Simulation summary

At the r2SCAN level, cubic BiMgLa2 in Fm-3m shows a calculated energy gap of 0.0 eV.
According to HSE06, Ta2Fe4ZnSi in P4/mmm has a calculated energy gap of 1.1 eV.
At the r2SCAN level, trigonal V2Ta2Mg2O9 in P-3c1 shows a calculated energy gap of 1.5 eV.
At the r²SCAN+rVV10 level, orthorhombic ScTe3 in Cmcm shows a calculated energy gap of 0.0 eV.
At the HSE06 level, trigonal BaGeAs2O6 in P-3m1 shows a calculated energy gap of 3.9 eV.
According to DD-r²SCANH with spin-orbit coupling, cubic TiHf7Ba8O24 in Pm-3m has a calculated energy gap of 5.2 eV.
At the r2SCAN level, monoclinic Y2SbO8As in P2/c shows a calculated energy gap of 3.8 eV.
Experiment gives TiBaO3 (Pm-3m) a band gap of 3.41 eV (thermal gap from high-temperature equilibrium conductivity (above 600 C), conductivity minimum vs PO2). At the HSE06 level, cubic TiBaO3 in Pm-3m shows a calculated energy gap of 3.3 eV.
At the r2SCAN level, cubic LiGeB3 in Pa-3 shows a calculated energy gap of 2.0 eV.
According to r2SCAN, tetragonal ReWV2 in P4/mmm has a calculated energy gap of 0.0 eV.
According to DD-r²SCANH with spin-orbit coupling, PdO2 in Fd-3m has a calculated energy gap of 3.0 eV.
According to HSE06, CsAgCuTaTe4 in Ama2 has a calculated energy gap of 1.9 eV.